[PBEsol] monoclinic YLa5C3Se3 (Cm, #8) (remark: doubtful: the cell and its end members may not have kept one structure): alloy formation enthalpy from the R-3m parent compounds Y2CSe and La2CSe = 12.71 meV atom⁻¹